DFT results

Cu2/4H-SiC(0001):H (one H on each top-layer Si), lowest-lying isomer found, unreacted with the support / r2SCAN+rVV10 (remark: this method missed its lab check; rests on an intact structure that is metastable against reacting with the surface) / E$_{b}$/n relative to isolated adatoms (positive = attractive) 0.90 eV / reaction energy for cluster(N) → cluster(N−1) + isolated adatom, all adsorbed 1.81 eV / energy per metal atom referenced to the bulk phase of the metal 2.49 eV / E$_{b}$/n relative to isolated gas-phase atoms (positive = bound) 1.65 eV
4-atom Al nucleus on an Ir(111) substrate, lowest-lying isomer found, unreacted with the support / r2SCAN+rVV10 (remark: this method missed its lab check) / E$_{b}$/n relative to isolated adatoms (positive = attractive) 0.15 eV / reaction energy for cluster(N) → cluster(N−1) + isolated adatom, all adsorbed 0.11 eV / energy per metal atom referenced to the bulk phase of the metal -1.18 eV / E$_{b}$/n relative to isolated gas-phase atoms (positive = bound) 4.92 eV / fragmentation energy into adsorbed clusters of 2 and 2 atoms 0.50 eV
a 3-atom Sb cluster on bare GaN(10-10), lowest form found, unreacted with the surface / r2SCAN+rVV10 (remark: this method missed its lab check) / E$_{b}$/n relative to isolated adatoms (positive = attractive) 0.65 eV / reaction energy for cluster(N) → cluster(N−1) + isolated adatom, all adsorbed 0.50 eV / E$_{b}$/n relative to isolated gas-phase atoms (positive = bound) 3.02 eV
3-atom In cluster on Ru(0001), with a full layer of H in fcc hollows, lowest-lying isomer found, unreacted with the support / RPBE (remark: the same calculation in r2SCAN+rVV10 missed its lab check) / E$_{b}$/n relative to isolated adatoms (positive = attractive) -0.04 eV / reaction energy for cluster(N) → cluster(N−1) + isolated adatom, all adsorbed -0.04 eV / E$_{b}$/n relative to isolated gas-phase atoms (positive = bound) 1.86 eV
5-atom Ru nucleus on a Cu(111) substrate, lowest-lying isomer found, unreacted with the support / RPBE (remark: the same calculation in r2SCAN+rVV10 missed its lab check; the program warned about an electronic state; its magnetic state differs between methods) / E$_{b}$/n relative to isolated adatoms (positive = attractive) 1.46 eV / reaction energy for cluster(N) → cluster(N−1) + isolated adatom, all adsorbed 1.35 eV / energy per metal atom referenced to the bulk phase of the metal 1.79 eV / E$_{b}$/n relative to isolated gas-phase atoms (positive = bound) 4.19 eV / fragmentation energy into adsorbed clusters of 3 and 2 atoms 2.09 eV
supported Al_4 cluster on bare TiN(100), lowest-lying isomer found, unreacted with the support / r2SCAN+rVV10 (remark: this method missed its lab check) / E$_{b}$/n relative to isolated adatoms (positive = attractive) 0.60 eV / reaction energy for cluster(N) → cluster(N−1) + isolated adatom, all adsorbed 1.04 eV / energy per metal atom referenced to the bulk phase of the metal 0.29 eV / E$_{b}$/n relative to isolated gas-phase atoms (positive = bound) 3.45 eV / fragmentation energy into adsorbed clusters of 2 and 2 atoms 0.79 eV
Sb_6 on α-cristobalite SiO$_{2}$(101) with 4.9 F/nm², lowest-lying isomer found, unreacted with the support / rev-vdW-DF2 (remark: the same calculation in r2SCAN+rVV10 missed its lab check) / E$_{b}$/n relative to isolated adatoms (positive = attractive) 2.29 eV / reaction energy for cluster(N) → cluster(N−1) + isolated adatom, all adsorbed 2.77 eV / E$_{b}$/n relative to isolated gas-phase atoms (positive = bound) 2.45 eV / fragmentation energy into adsorbed clusters of 4 and 2 atoms 1.15 eV / fragmentation energy into adsorbed clusters of 3 and 3 atoms 2.72 eV
2-atom W cluster on bare WC(0001), ending in W, lowest-lying isomer found, unreacted with the support / DFT-PBEsol (remark: the same calculation in r2SCAN+rVV10 missed its lab check) / E$_{b}$/n relative to isolated adatoms (positive = attractive) 0.24 eV / reaction energy for cluster(N) → cluster(N−1) + isolated adatom, all adsorbed 0.49 eV / energy per metal atom referenced to the bulk phase of the metal 1.96 eV / E$_{b}$/n relative to isolated gas-phase atoms (positive = bound) 7.18 eV